## Σ57 (871)[-111] symmetric tilt grain boundary in fcc Ir
r²SCAN results
shortest Ir-Ir distance: 2.48 Å